Calculated properties

Task: estimate the PBE0 result for Tl2Ba2CaCu2O8 (space group I4/mmm).
Answer: site-resolved spin magnetic moment of Cu 0.65 μ_B